Simulation summary

With HSE06, we obtain for the (0001) surface of Ag3Zn3Al [P63/m] (8.9 Å film) (remark: doubtful) a density of states within about 0.2 eV of the Fermi energy of 0.255 states/eV per atom.
Calculations on CaPdAlSi2 [I-4m2] with LDA yield a density of states within about 0.2 eV of the Fermi energy of 0.224 states/eV per atom.
With TASK, we obtain for a RuPt2Ni2Al5(110) slab [P4mm] (8.5 Å thick layer) a density of states within about 0.2 eV of the Fermi energy of 0.394 states/eV per atom.
Calculations on a nanosheet of ZrNb2Te6 [C2/m] (1-layer-thick film) with HSE06+D3(BJ) (remark: doubtful: the cells may differ in a second way, such as a distortion that only some of them made, so their differences needn't come from the stated change) yield a density of states within about 0.2 eV of the Fermi energy of 0.565 states/eV per atom.
With PBEsol, we obtain for a Rh4InSn6(100) slab [I-42m] (10.3 Å thick layer) a density of states within about 0.2 eV of the Fermi energy of 0.450 states/eV per atom.
Calculations on a Fe2Pd6Ag(100) slab [C2/m] (8.1 Å thick layer) with HSE12s yield a density of states within about 0.2 eV of the Fermi energy of 0.307 states/eV per atom, a spin polarization near E_F of -17.71 % and a maximum site-projected spin moment of 3.886 μB.
With PBEsol, we obtain for a Ca5Pt2(001) slab [C2/c] (3.7 Å thick layer) a density of states within about 0.2 eV of the Fermi energy of 0.492 states/eV per atom.
With HSE06, we obtain for a film with its surfaces parallel to the (110) planes of WNi2 (film thickness ~11 Å, {111}-oriented with respect to the parent cubic axes, Pd in place of the outermost Ni) a density of states within about 0.2 eV of the Fermi energy of 0.446 states/eV per atom.
With HISS, we obtain for a Sc3Se2S(001) slab [Immm] (11.4 Å thick layer) a density of states within about 0.2 eV of the Fermi energy of 0.364 states/eV per atom.
With r2SCAN, we obtain for a TiCo3Al2(010) slab [Cmmm] (12.2 Å thick layer) a density of states within about 0.2 eV of the Fermi energy of 0.476 states/eV per atom, a spin polarization near E_F of 16.85 % and a maximum site-projected spin moment of 0.852 μB.
Calculations on the (001) surface of Ca2Ni [Cmcm] (6.0 Å film) with HISS yield a density of states within about 0.2 eV of the Fermi energy of 0.476 states/eV per atom.
With LDA, we obtain for a (010) film of SrLa5Ag6 (about 8 Å thick ({110} on the underlying cubic axes), with Au for the outermost Ag) a density of states within about 0.2 eV of the Fermi energy of 1.030 states/eV per atom.